Computed values

Q: What does r2SCAN+D3(BJ) give for neutral Vac(Ti) (13-fold site) in titanium iridium germanide Ti6IrGe2 (P-62m, #189) (calculated in a cell of 27 atoms)?
A: The mean density of states in a window of roughly ±0.4 eV centred on EF is 0.996 states/eV per atom.

Task: estimate the LDA+U result for N(O) in double perovskite Ba2CoWO6 (N doping level: 16.7%).
Answer: mean density of states in a window of roughly ±0.4 eV centred on EF 0.056 states/eV per atom, spin polarisation near the Fermi level -53.96 %, net magnetic moment of the simulation cell (spin only) 3.997 μ_B and maximum atom-resolved spin moment 2.972 μ_B

Task: estimate the r2SCAN meta-GGA result for Li substituting for Au in Ti4AuC2As (P-6m2) (1 in 4).
Answer: mean density of states in a window of roughly ±0.4 eV centred on EF 0.628 states/eV per atom

Task: estimate the r2SCAN meta-GGA result for the Ta-Ni-Ga compound TaNi6Ga (P4/mmm, #123).
Answer: mean density of states in a window of roughly ±0.4 eV centred on EF 0.402 states/eV per atom